Within HSE06@PBE, NaInSe2 in C2/m is found to have a calculated band gap of 1.78 eV.